Computed values

Within PBE, a two-dimensional structure of ordered GaSe₀.₅S₀.₅ [P3̄m1, no. 164] (2 ML) is found to have a CBM depth below vacuum of 4.05 eV.